Calculations on the band of the Si-H stretch of SiH bonded to three Si (2 modes per cell) at the reacting site before the step Cl* + H* → HCl(g) (at two bonded surface atoms (Ge-Cl and Ge-H)) on otherwise hydrogen-covered silicon (110) face (computational cell 1.3 nm² in area) with r2SCAN+rVV10 (remark: not checked against measurements; this method's intensities are noisy on Si and Ge, and weak ones by twofold or more) yield an infrared intensity I⊥ (per cell, field perpendicular to the surface plane) of 13 km/mol.

With DFT (r2SCAN), we obtain for WSi2 (I4/mmm) (C11b phase, constant hydrostatic P = 8 GPa) a lattice constant a of 3.174 Å and a c lattice constant of 7.731 Å. Measurements on WSi2 (C11b, I4/mmm) at ambient pressure find a = 3.2, c = 7.81 Å.

Calculations on the electron-attachment-induced cleavage of vapor-phase GaCl(AsH3) into neutral Ga(AsH3) and the atomic chlorine anion with PBE0-D3(BJ)//ωB97X-D3(BJ) (remark: not checked against measurements) yield a thermochemical onset at 0 K of 1.11 eV.

With harmonic transition-state theory on r2SCAN+rVV10//rev-vdW-DF2, we obtain for the elementary step Ta(NH)Cl5* → Ta(HCl)NCl4* on the N termination of ε-TaN(10-11) (remark: the same calculation in rev-vdW-DF2 missed its lab check on barriers; the path may rise further; only an estimate, as no saddle converged) a log10(k1/s⁻¹), forward step, T = 200 °C of 3.5, a log10(k1/s⁻¹), forward step, T = 300 °C of 5.7, a log10(k1/s⁻¹), forward step, T = 400 °C of 7.3 and a log10 kb(300 °C) in s⁻¹, backward reaction of 13.1.

With optB88-vdW//r2SCAN+rVV10, we obtain for the reaction C6H11* + H2O → C6H12O + H* at a full inhibitor layer of 3-hexyne (bound by hexyne + H* → C6H11*; 3.0 per nm²) on m-ZrO2(-111) hydroxylated with 4.5 bridging OH nm⁻² (1.33 nm² of surface per supercell) (remark: r2SCAN+rVV10 missed its lab check on layers' densities and losses) a reaction energy from the separated reactants to the adsorbed products of -0.28 eV, a reaction energy including product desorption, relative to the separated reactants of 0.69 eV and a gaseous product desorption energy of 0.97 eV.

Calculations on acid hydrolysis of the Si–C bond in the low-k organosilicate cluster model Si(CH3)3-CH3 by aqueous H3O⁺ (dissociative mechanism, 3 additional explicit waters, etchant concentration 1 mol/L) with DLPNO-CCSD(T)/CBS//B3LYP-D4 plus ωB97M-V/SMD solvation (remark: this method missed its lab check; the change with temperature is unreliable; probably too high, as the hydronium must stay beside the bond) yield a decadic logarithm of the Eyring–Polanyi rate per bond in s⁻¹ at 80 °C with etchant at 1 mol dm⁻³ of -13.1 and a decadic logarithm of the Eyring–Polanyi rate per bond in s⁻¹ at 160 °C with etchant at 1 mol dm⁻³ of -9.8.

With RPBE//rev-vdW-DF2, we obtain for the reaction SiHCl3* → SiCl3* + H* on Rh(211) (remark: not checked against measurements) a ΔE_rxn (species adsorbed separately) of -1.28 eV.

With B3LYP-D4/C-PCM, we obtain for the first transition structure in the reaction where the NH2O⁻ anion cleaves the Si–N bond of Si(OH)3–NHSiH3 (a molecular model of silicon nitride) in water (3 further explicit waters, etchant at 1 mol/L, associative path; at this point: Si-O forms) a d(Si–N) for the bond to the leaving group of 1.722 Å, an imaginary frequency magnitude of 147 cm⁻¹, a silicon–oxygen separation along the forming bond of 2.360 Å and an angle between the forming bond and the leaving-group bond of 82 degrees.

Calculations on Cu(NH2)(g) + e⁻ → Cu(g) + NH2⁻(g) with PBE0-D3(BJ)//ωB97X-D3(BJ) (remark: not checked against measurements) yield a thermochemical onset at 0 K of 1.85 eV.

Calculations on the 180° domain wall on the (10-10) plane in wurtzite GaN (IDB*, zigzag orientation, biaxial strain ε = +3% in the plane normal to [0001]) with LDA on r2SCAN+rVV10 geometries (remark: not checked against measurements) yield a wall energy of 289.1 mJ/m² and a Peierls barrier of the domain wall per unit area of 449.2 mJ/m².

Calculations on the Lomer dislocation in GaAs (F-43m) (Burgers vector 1/2⟨110⟩, line along ⟨110⟩, glide plane (001), core structure: 5/7 ring, dipole array with cores 20 Å apart) with DFT (r2SCAN) (remark: not checked against measurements; the crystal between the cell's cores is strongly sheared) yield a most acute bond angle at the gallium core of 98 degrees, a maximum bond angle at the Ga core of 133 degrees, a minimum relative change in atomic Voronoi volume at the Ga core, relative to bulk of -10.6 % and a max. ΔV/V_bulk of the atomic Voronoi cells at the Ga core of 23.7 %.

Calculations on the electron-attachment-induced cleavage of vapor-phase WOCl into neutral WO and the atomic chlorine anion with CCSD(T)//ωB97X-D3(BJ) (remark: not checked against measurements; some of this molecule's thresholds have a large triples correction; a ground state's spin is unsure) yield a thermochemical onset at 0 K of 0.84 eV.

Calculations on H at an interstitial site in low-density amorphous InGaZnO4, ρ = 5.24 g cm⁻³ (EF at the CBM, referenced to ½H2) with hybrid DFT (HSE06) (remark: a learned potential made the glass; the activation energy is too high, to judge by measurements) yield a sample-to-sample standard deviation of the sum of the lowest formation energy and the long-range migration barrier, charge state +1 of 0.16 eV.

With hybrid DFT (HSE06), we obtain for hydrogen in an interstitial position neighboring a silicon-site vacancy in α-quartz SiO2 (charge 0, spin 1/2, about C1 symmetry, nucleus: H with 1 O at 0.96 Å, part of the defect, 2.45 Å from the atom with the most spin) an isotropic hyperfine constant a of the ¹H nucleus of 0.24 MHz, a ¹H anisotropic hyperfine constant b (A∥ = a + 2b) of 4.77 MHz and a Voronoi spin population of the atom of 0.000 electrons.

Calculations on the aqueous [TaO(C2H4NO2)(OH)3]⁻ ion (distorted octahedral, singlet, ligand bound by 1 amine N and 1 carboxyl O; ligand, in any protonation state: glycinate) with B3LYP-D4/C-PCM with no outer waters yield a Ta–O coordination distance for the bound carboxyl group of 2.247 Å, a bond distance between the tantalum centre and the ligand's amine N atom of 2.350 Å, a bond distance between tantalum and the oxo oxygen of 1.781 Å, a smallest Ta–O bond length to a hydroxido ligand of 1.977 Å and a maximum Ta–OH bond distance of 2.008 Å.

Calculations on Sn-alloyed polar Pca2₁ Hf0.5Zr0.5O2 with Sn on 6.25% of cation sites ((001)-oriented film at 0% biaxial strain, single Hf15Zr15Sn2O64 special quasirandom structure) with r2SCAN+rVV10 (remark: not checked against measurements) yield an a of 5.255 Å, a b lattice parameter of 5.036 Å and a c-axis lattice constant of 5.065 Å.

With DFT (r2SCAN), we obtain for wurtzite GaN with Y on 33.3% of the cation sites ((0001) film at 0% biaxial strain, one quasi-random Ga32Y16N48 cell, uniform polarization reversal through the layered hexagonal structure) a Ps = ΔP/2 along the c axis of 106.0 μC/cm².

With detailed balance with unit sticking on rev-vdW-DF2, we obtain for Si2Cl6 on the Si-terminated PtSi(011) surface (axes b < a < c) (remark: this method missed its lab check on binding energies) a log10 of the rate constant for desorption in s⁻¹ at 200 °C of 12.1, a log10 of the rate constant for desorption in s⁻¹ at 300 °C of 12.9 and a log10 of the rate constant for desorption in s⁻¹ at 400 °C of 13.4.

Calculations on an In atom (neighbours O at 2.09, 2.16, 2.17, 2.17, 2.19 and 2.59 Å; nearest metal Ga at 3.00 Å; 4.67 Å from the defect) at an O vacancy (charge +1; the missing O was bonded to 1 In, 1 Ga and 1 Zn; nearest metals Ga at 1.8 Å, In at 2.3 Å, Zn at 2.6 Å, Ga at 3.4 Å and Zn at 3.5 Å) in amorphous indium gallium zinc oxide with an atomic ratio of In:Ga:Zn = 2:1:1 with LAK on r2SCAN geometries (remark: not checked against measurements; a learned potential made the glass; it may ionize in a larger cell; the isotropic part lacks core polarization; this form is never the stable one in HSE06) yield a ¹¹⁵In isotropic hyperfine coupling constant of 64.0 MHz, a smallest-magnitude eigenvalue of the In-115 hyperfine matrix of 62.8 MHz, a ¹¹⁵In HFCC (intermediate-magnitude principal component) of 62.9 MHz and a ¹¹⁵In A-tensor principal value (largest by absolute value) of 66.3 MHz.

With DFT (r2SCAN), we obtain for an extra Y atom in amorphous Si4O5N2 (charge +1, mean over cells' lowest sites) (remark: a learned potential made the glass) a QB(Y) of 2.28 e and a net spin moment of 0 μ_B.

With LAK ΔSCF on r2SCAN geometries, we obtain for an O atom (bonded to 2 Ti at 1.87 to 1.98 Å and 1 Hf at 2.03 Å; 1.6 Å into the monoclinic HfO2(010) from the electrode's outer plane) in a stack of m-HfO2(010) with TiN(001) top and bottom electrodes and 7.5 additional O atoms per nm² (remark: atoms' shifts narrowly missed their lab check; one small model of the interface; the shift's zero is unsure by a few tenths of an eV) an O 1s core-electron binding energy shift (ΔCEBE), zeroed at the mean 3 to 5.5 Å from the metal in the monoclinic HfO2(010) layer of -0.85 eV.

With RPBE ΔSCF on r2SCAN+rVV10 geometries, we obtain for a C atom (bonded to 3 H and C; one of 2 alike) of intact adsorbed AlMe2(OiPr) on clean CoSi2(111) with the surface stacking sequence Si/Co/Si (surface coverage 0.91 nm⁻²) (remark: its lab check passed, but had no case like this; at best metastable, as a reacted form is lower) an EB(C 1s) (EF = 0, calibrated to one experimental line) of 284.70 eV.

Calculations on the arsenic–tantalum neutral-atom pair in isolation (lowest electronic state found, unrestricted calculation) with scalar-relativistic Hartree-Fock (remark: unlike r2SCAN's) yield a difference between the numbers of majority- and minority-spin electrons at 1.6 Å of 4, a difference between the numbers of majority- and minority-spin electrons at 1.8 Å of 2 and a difference between the numbers of majority- and minority-spin electrons at 2 Å of 2.

With DFT (r2SCAN), we obtain for Ca-doped polar orthorhombic ZrO2 (Pca2₁) with Ca on 3.12% of cation sites and charge-compensating vacancies on 1.56% of O sites (0% biaxially strained (111) film, disorder represented by a single Zr31CaO63 SQS, concerted polarization flip along the tetragonal pathway) (remark: not checked against measurements) an energy barrier to polarisation reversal, ΔEb of 31.8 meV per formula unit, an E_reversed − E_initial (dopants fixed in place) of 13.5 meV per formula unit and a Ps = ΔP/2 along the c axis of 46.8 μC/cm².